compound; symmetry; functional; energy of mixing from LiVOsSn and LiVOsPb in the F-43m structure [meV/atom]
Li₄V₄Os₄SnPb₃; P4̄3m; HSE06 hybrid DFT; 0.175